tetragonal LiLaTiO4 (lithium lanthanum titanium oxide) in P4/nmm, (100) surface, 5.6 Å film | DFT-PBE | electron affinity 2.69 eV
4H-germanium(0001) slab in P63/mmc, 20.0 Å film, hydrogen-capped | DFT-r2SCAN | electron affinity 4.13 eV
CuPt-ordered Ga2PAs in R3m, (11-20) surface, 3.9 Å film | HSE06@PBE | electron affinity 3.41 eV
trigonal WSSe in P-3m1, two-dimensional crystal, 3 layers | DFT-PBE (remark: doubtful) | electron affinity 4.30 eV
monoclinic sodium hydroxide(010) slab, 6.7 Å film | DFT-PBEsol | electron affinity 1.46 eV
trigonal Sc2Ge2S5 in P-3m1, two-dimensional crystal, 1 layer | rev-vdW-DF2 | electron affinity 5.18 eV
BiSb3S3Te3 in Cm, sheet, 1 layer | PBEsol+D3 (remark: doubtful) | electron affinity 4.57 eV
aluminum nitride, (001) slab, about 8 Å thick | HSE06@PBE | electron affinity 1.22 eV
wurtzite boron nitride(10-10) slab, 8.8 Å film | DFT-PBEsol | electron affinity 2.71 eV [experiment: BN (cubic, F-43m): electron affinity = -0.3 eV]
tetragonal hafnium oxide(100) slab in P42/nmc, 3.6 Å film | DFT-PBE | electron affinity 2.17 eV [experiment: HfO2 (phase not stated): electron affinity = 2.7 eV]
rhombohedral InBP2(11-20) slab in R3m, 3.6 Å film | DFT (LDA) | electron affinity 4.42 eV
zinc telluride, (10-10) slab, about 11 Å thick, with O for the outermost Te | HSE06@PBE | electron affinity 4.39 eV
Al2TeSe, neutral Se-on-Te antisite in a sheet, 36-atom cell | DFT-PBEsol (remark: doubtful) | electron affinity 3.75 eV
monoclinic TiSnSe4 (titanium tin selenide) in P21/m, two-dimensional crystal, 2 layers | r2SCAN+rVV10 | electron affinity 5.48 eV
MgZnSe2 in R-3m, (10-10) surface, 6.6 Å film | revPBE+D3(BJ) | electron affinity 4.39 eV
SnSiO4 in Pc, (010) surface, 5.3 Å film | DFT-PBEsol | electron affinity 5.58 eV
hexagonal hafnium diselenide in P63/mmc, two-dimensional crystal, 2 layers | PBE+D3(BJ) | electron affinity 5.56 eV
rhombohedral MgAl2N2 (magnesium aluminum nitride) in R-3m, (11-20) surface, 9.1 Å film | DFT (LDA) | electron affinity 3.44 eV
rhombohedral ordered CdS0.5Se0.5(11-20) slab in R-3m, 7.9 Å film | PBE+D4 | electron affinity 4.91 eV
rhombohedral antimony selenide, two-dimensional crystal, 2 layers | DFT-HSE06 | electron affinity 4.84 eV [experiment: Sb2Se3 (Pnma): electron affinity = 4.15 eV]
trigonal ScAl2N3 (scandium aluminum nitride) in P-3m1, (0001) surface, 12.7 Å film | DFT-PBE | electron affinity 1.45 eV
Pb5Se3Te2 in C2/m, (100) surface, 6.4 Å film | DFT-PBEsol | electron affinity 3.91 eV
rhombohedral ordered SnS0.5Se0.5(11-20) slab in R-3m, 8.3 Å film | HSE06@PBE | electron affinity 3.60 eV
vanadium pentoxide, (010) slab, about 12 Å thick, with Se for the outermost O | r2SCAN+rVV10 | electron affinity 5.47 eV